Task: estimate the transition-state theory on ωB97M-V//r2SCAN+rVV10 result for the reaction C8H11O2Si* + H* → C6H6 + C2H6O2Si* at a full inhibitor layer of trimethoxy(phenyl)silane (bound by SiPh(OMe)3 + H* → SiC8H11O2* + CH4O; 2.5 per nm²) on amorphous HfO2 surface with an OH density of 6.7 nm⁻² (cell footprint 1.19 nm²) (remark: r2SCAN+rVV10 missed its lab check on layers' densities and losses; one patch of a glass that a learned potential made; other bonds change too; the loss may only thin the layer; with estimated vibrations).
Answer: log10 of the net rate per site in s⁻¹ at 150 °C, for this reaction in the absence of competing ones -8.0, log10 of the net rate per site in s⁻¹ at 250 °C, for this reaction in the absence of competing ones -4.0, log10 of the net rate per site in s⁻¹ at 350 °C, for this reaction in the absence of competing ones -1.2 and log10 of the net rate per site in s⁻¹ at 450 °C, for this reaction in the absence of competing ones 0.8

Task: estimate the transition-state theory on r2SCAN+rVV10 result for the reaction [CH3O3S]* + Ru(EtCp)2 → EtCp* + [CH3O3S]Ru(EtCp)* (Ru(EtCp)2 = bis(ethylcyclopentadienyl)ruthenium) at a full inhibitor layer of methanesulfonic acid (bound by MeSO3H → CH3SO3* + ½ H2; 5.6 per nm²), less one molecule per cell, on TiN(100) (clean surface) (in-plane cell area 1.78 nm², pressure of the gas 10 Pa) (remark: not checked against measurements; a lower path may exist; from a constrained structure, not a true saddle; the final products' energy is unknown; with estimated vibrations).
Answer: log10 of the net rate per site in s⁻¹ at 150 °C, for this reaction in the absence of competing ones -76.5, log10 of the net rate per site in s⁻¹ at 250 °C, for this reaction in the absence of competing ones -62.0 and log10 of the net rate per site in s⁻¹ at 350 °C, for this reaction in the absence of competing ones -52.2